First-principles data

| formula | space group | system | method | remark | result |
|---|---|---|---|---|---|
| cubic Sc2O3 | - | (N_{O} + Mg_{Sc}) complex, charge 0, on the Sc site with 6 O at 2.08 to 2.16 Å, atom: N with 1 O at 1.56 Å and 3 Sc at 2.04 to 2.24 Å, part of the defect | r²SCAN ΔSCF | such values missed their lab check | N 1s core-level shift with respect to N_O in the -1 charge state 2.86 eV; initial-state contribution to the N 1s core-level shift relative to substitutional N on the O site in charge state -1 2.53 eV; core-hole screening contribution to the N 1s binding-energy shift with respect to substitutional N_O with charge -1 0.33 eV |
| Si2N2O | Cmc21 | (P_{Si} + C_{N}) complex, charge +1, spin 1/2, about C1 symmetry, nucleus: O with 1 P at 1.56 Å and 1 Si at 1.69 Å, 2.63 Å from the atom with the most spin | r²SCAN on HSE06 geometries | - | eQV_zz/h at the ¹⁷O nucleus -7.14 MHz; spin-up minus spin-down electron count in the atom's Voronoi cell 0.034 electrons |
| In vacancy near the interface of HfO2 on In-terminated InAs(001) | - | 0.2 Å into the InAs from interface 2, the lower cation-terminated (001) face of InAs against HfO2, at a site bonded to 2 As + 3 O | HSE06 | one site in one model; the defect moves or rebonds away from this site | total spin magnetic moment (q = +1) 0.00 μ_B; shortest interatomic distance across the vacant site, O-As, for charge state q = +1 1.80 Å |
| amorphous Ga-Zn oxide (Ga:Zn = 1:2) | - | Zn atom (bonded to 3 O; to 4 O without the defect; 3.34 Å from the defect) at an O vacancy holding two H (charge +2; as one H on metal and a hydroxyl; the missing O was bonded to 2 Ga and 1 Zn; nearest metals Ga at 1.9 Å, Ga at 1.9 Å, Ga at 2.9 Å, Zn at 3.0 Å and Zn at 3.3 Å) | r2SCAN | not checked against measurements; a learned potential made the glass; without the cell's charged background, about 0.2 eV higher per unit of positive charge; with the core hole its sign may differ | initial-state Zn 1s core-level shift (CLS) from the mean Zn binding energy in the defect-free film 0.70 eV; initial-state contribution to the Zn 1s binding energy shift, referenced to the same atom with no defect present 0.26 eV |
| W substituting for Ru at the Σ7 (321)[-111] symmetric tilt grain boundary in CsCl-type RuAl | - | 1.0 solute atoms per nm² | LAK + Landauer transport | the same calculation in r2SCAN missed its lab check on pure metals' clean boundaries; may not be converged | change in specific resistance relative to the clean grain boundary -0.030 fΩ m²; RA 1.15 fΩ m²; mean electron reflection probability 61.1 %; area-normalized Landauer conductance 0.5304 ×10¹⁵ S/m² |
| vacant Ga site near the interface of pseudomorphic Al0.25Ga0.75N on GaN(0001) | - | 3.5 Å into the Al0.25Ga0.75N from interface 2, the N face, (000-1), of GaN against Al0.25Ga0.75N, at a site bonded to 4 N | HSE06 | one site in one model; this method missed its lab check | vertical trap level above E_V of GaN, charge state -1 → -2 2.32 eV; energy gained by relaxing the defect in charge state -2 from the geometry of charge state -1 0.62 eV; vertical trap level above E_V of GaN, charge state -2 → -1 1.18 eV; energy gained by relaxing the defect in charge state -1 from the geometry of charge state -2 0.52 eV; mass-weighted distortion ΔQ (-1/-2) 1.6 amu^½ Å |
| ZnTe | - | Mn_{Zn} defect, in the growth that favours it most, with chemical potentials relative to the elements of -1.18 eV for Mn and -0.99 eV for Zn | r²SCAN+rVV10 with HSE06 band edges | not checked against measurements | formation energy at the VBM for charge state 0 0.14 eV; formation energy at the VBM for charge state -1 2.74 eV; formation energy (E_F = E_g/2) 0.14 eV |
| a-InGaZnO (In:Ga:Zn = 2:1:3) | - | Ga atom (with a share of the trapped electrons; neighbours O at 1.86, 1.88 and 1.94 Å; nearest metal Zn at 2.53 Å; 1.56 Å from the defect) at an O vacancy (charge 0; the missing O was bonded to 1 Ga and 3 Zn; nearest metals Ga at 1.6 Å, Zn at 1.7 Å, Zn at 1.9 Å, Zn at 2.4 Å and Zn at 3.4 Å) | r2SCAN | not checked against measurements; a learned potential made the glass; with the core hole its sign may differ | initial-state Ga 1s core-level shift (CLS) from the mean Ga binding energy in the defect-free film 0.12 eV; initial-state contribution to the Ga 1s binding energy shift, referenced to the same atom with no defect present 0.31 eV |